First-principles data

Compound & Space group & Theory & Result \\
\hline
TlBaIO6 & P-31c & HSE06 hybrid DFT & calculated band gap 3.3 eV \\
Bi$_{2}$EuO$_{4}$I & P4/mmm, No. 123 & r2SCAN meta-GGA & modulus of the Eu atomic spin moment with SO coupling 5.98 Bohr magnetons \\
MgNi2O4 & Cm & r2SCAN+U & single-crystal elastic constant C44 44.9 GPa; single-crystal elastic constant C55 62.6 GPa; single-crystal elastic constant C66 79.2 GPa; single-crystal elastic constant C15 -17.5 GPa; single-crystal elastic constant C25 30.3 GPa; single-crystal elastic constant C35 12.0 GPa \\
Al$_{3}$PtCa$_{3}$Ge$_{2}$ & P-62m, No. 189 & r2SCAN meta-GGA & absorption cross section per unit volume of a small sphere in water from 400 to 700 nm 14 μm²/μm³; absorption cross section per unit volume of a small sphere in water from 700 to 1350 nm 3.4 μm²/μm³ \\